Simulation summary

- WF₆ adsorbate on pristine zb ZnS(110), no passivation, intact molecule, surface coverage 0.82 nm^-2: r2SCAN+rVV10 minimum W-S distance between adsorbate W and surface S 2.74 Å, maximum adsorption-induced W–F bond length change 0.076 Å